DFT results

Formula  Space group  Functional  Formation energy [eV per atom]  measured
ZnRh2Ca2  Immm, orthorhombic  r2SCAN meta-GGA  -0.49  -
magnesium selenide  P6_3/mmc, hexagonal  r2SCAN+rVV10  -1.41  MgSe (phase not stated): formation enthalpy = -65.2 kcal/mol, or -1.41 eV/atom (298 K)
Mo14K4N21  R3, rhombohedral  r2SCAN meta-GGA  -0.48  -
Tl5GeS4  C2/m, monoclinic  vdW-DF3-opt2  -0.29  -